Simulation summary

DFT (LDA) predicts that alpha-PbF2 (ε_biax = +3.6% in the (001) plane) has a computed minimum direct band gap of 4.369 eV. When unstrained PbF2 (CaF2 type, Fm-3m) is measured, the band gap is 5.0 eV (approximate).